Simulation summary

formula	system	theory	remark	thermochemical threshold at 0 K [eV]
dissociation of an isolated WClBr2 molecule into WClBr and Br⁻ upon capture of a free electron	-	PBE0-D3(BJ)//ωB97X-D3(BJ)	not checked against measurements; a ground state's spin is unsure	0.56
gas-phase dissociative electron attachment e⁻ + InMe(NH3) → InMe⁻ + NH3	-	CCSD(T)//ωB97X-D3(BJ)	not checked against measurements	0.15
gas-phase dissociative electron attachment e⁻ + SiCl(OEt) → SiCl + OEt⁻	-	r²SCAN-D4//ωB97X-D3(BJ)	not checked against measurements	3.04
gas-phase DEA pathway of SiCl(OSiH3) with SiCl⁻ as the ionic fragment and SiH3O as the neutral fragment	-	ωB97M-V//ωB97X-D3(BJ)	not checked against measurements	4.41
TaO⁺ + H + 2e⁻ channel in electron ionization of gaseous Ta(O)H	-	ωB97M-V//ωB97X-D3(BJ)	not checked against measurements; a ground state's spin is unsure	10.53
gas-phase DEA pathway of ZrF(OH) with ZrF⁻ as the ionic fragment and OH as the neutral fragment	-	ωB97M-V//ωB97X-D3(BJ)	not checked against measurements; a ground state's spin is unsure	4.61
electron-induced dipolar dissociation of gaseous SiF(OH) into F⁻ and Si(OH)⁺	-	r²SCAN-D4//ωB97X-D3(BJ)	not checked against measurements	9.95
the gas-phase dissociative electron attachment e⁻ + InH2Ph → InHPh⁻ + H	-	r²SCAN-D4//ωB97X-D3(BJ)	not checked against measurements	1.42
gas-phase ion-pair formation e⁻ + Ge(OH)(dmamp) → Ge(dmamp)⁺ + OH⁻ + e⁻	dmamp: 1-dimethylamino-2-methyl-2-propoxo	r²SCAN-D4//ωB97X-D3(BJ)	not checked against measurements	7.95
electron-induced dipolar dissociation of gaseous HfHF into H⁻ and HfF⁺	-	ωB97M-V//ωB97X-D3(BJ)	not checked against measurements; spin-contaminated	9.03
the gas-phase dissociative ionization e⁻ + ZnEt(SiMe3) → Zn(SiMe3)⁺ + C2H5 + 2 e⁻	-	r²SCAN-D4//ωB97X-D3(BJ)	not checked against measurements	8.51
the gas-phase dissociative ionization e⁻ + GeH3(SH) → GeH3 + SH⁺ + 2 e⁻	-	CCSD(T)//ωB97X-D3(BJ)	not checked against measurements	13.63